1. CH3C(O)OH···cyclo[OSiH2OSiH2] reactant complex leading to CH3C(O)OSiH2OSiH2OH in the gas phase, singlet; second reactant: a molecular model of a siloxane ring of two Si; surface modeled: silica: ωB97X-D3(BJ) Si–O distance (bond formed in the reaction) 2.21 Å, MBO of the Si–O bond that forms in the reaction 0.32
2. fourth transition state in the aqueous cleavage of the Si-O bond of Si(OSiH3)2(OH)-OSiH3 (a cluster model of SiO2) by NH3, 3 further explicit waters, etchant at 1 mol/L, associative path; at this point: Si-O breaks: B3LYP-D4/C-PCM silicon–oxygen separation along the bond to the leaving group 2.331 Å, imaginary frequency magnitude 64 cm⁻¹